Calculated properties

Task: estimate the r2SCAN+rVV10 result for the (100) boundary between ferroelectric domains with polarizations 180° apart in tetragonal PbTiO3 (at +1% biaxial strain perpendicular to the polar axis) (remark: this method missed its lab check).
Answer: domain wall width 2ξ from a tanh fit 3.8 Å

Q: What does DFT (PBEsol) give for the 180° domain wall on (11-20) in R3c LiTaO3 (the Y wall, at +1% biaxial strain across the polar axis)?
A: The domain wall width 2ξ from a tanh fit is 2.9 Å.

Q: What does r2SCAN+rVV10 give for the 180° domain wall on (110) in tetragonal BaTiO3 (at -2.5% biaxial strain across the polar axis) (remark: this method missed its lab check)?
A: The domain wall width 2ξ from a tanh fit is 3.1 Å.

Q: What does DFT (PBEsol) give for the (110) boundary between ferroelectric domains with polarizations 180° apart in tetragonal KNbO3 (at -3% biaxial strain perpendicular to the polar axis) (remark: the same calculation in r2SCAN+rVV10 missed its lab check)?
A: The domain wall width 2ξ from a tanh fit is 2.8 Å.